{"compound": "B2NP", "space_group": "R3m", "system": "(11-20) surface, 5.8 Å film", "method": "DFT (r2SCAN)", "electron affinity (EA) [eV]": 4.08}
{"compound": "Mo4S6TeSe", "system": "2D slab", "method": "WC", "remark": "doubtful", "electron affinity (EA) [eV]": 4.36}
{"compound": "SnPtS4", "space_group": "P2/m", "system": "sheet, 1 layer", "method": "vdW-DF-cx", "electron affinity (EA) [eV]": 4.98}
{"compound": "(10-10) wurtzite zinc selenide surface", "space_group": "P63mc, no. 186", "system": "6.9 Å slab", "method": "rev-vdW-DF2", "electron affinity (EA) [eV]": 3.97, "observed": "ZnSe (cubic, F-43m): electron affinity = 4.09 eV"}
{"compound": "monoclinic ZnMg2Cl6", "space_group": "C2/m, no. 12", "system": "2D slab, number of layers: 1", "method": "r2SCAN+D3(BJ)", "electron affinity (EA) [eV]": 2.65}
{"compound": "(110) orthorhombic SnZrSe4 surface", "space_group": "Imma, no. 74", "system": "8.2 Å slab", "method": "MS2", "electron affinity (EA) [eV]": 5.49}
{"compound": "ZrHf2SeS5", "system": "2D slab", "method": "DFT (PBEsol)", "electron affinity (EA) [eV]": 5.22}
{"compound": "(11-20) trigonal AuIrRb4C4 surface", "space_group": "P-3m1, no. 164", "system": "5.5 Å slab", "method": "DFT (PBE)", "electron affinity (EA) [eV]": 0.83}
{"compound": "(100) orthorhombic NbScSi2 surface", "space_group": "Pmn21, no. 31", "system": "3.7 Å slab", "method": "DFT (LDA)", "electron affinity (EA) [eV]": 4.03}
{"compound": "rhombohedral chromium(III) chloride", "system": "2D slab, 2L", "method": "DFT (LDA)", "electron affinity (EA) [eV]": 5.15}
{"compound": "(100) tetragonal Zn4BeSe5 surface", "space_group": "I-4m2, no. 119", "system": "5.9 Å slab", "method": "DFT (PBE)", "electron affinity (EA) [eV]": 3.83}
{"compound": "rhombohedral GeBiSbTe4", "space_group": "R3m, no. 160", "system": "2D slab, 2L", "method": "rSCAN", "remark": "doubtful", "electron affinity (EA) [eV]": 4.14}